r²SCAN+U gives tetragonal CaCrO2 [P4/mmm, no. 123] an E_form of -2.6 eV/atom.